Crystal & Space group & Functional & Interband imaginary permittivity ε″ at 3 eV & Interband imaginary permittivity ε″ at 5 eV \\
\hline
MoSc$_3$B$_7$ & Cmcm & DFT-r2SCAN & 14 & 8.8 \\